compound  system  method  remark  activation barrier for a jump into an adjacent vacant Ta site [eV]
Sb substituting for Ta in amorphous Ru37Ta37N26  mean of the per-site values  DFT-r2SCAN  not checked against measurements; a learned potential made the glass; some hops end in hardly any well; only 2 sites gave a value; sites were chosen for an easy hop of the host's atom  0.81
Bi substituting for Ta in amorphous TaC  mean of the per-site values  RPBE on r2SCAN geometries  not checked against measurements; a learned potential made the glass; some hops don't start from their lowest state; only 2 sites gave a value; sites were chosen for an easy hop of the host's atom  0.76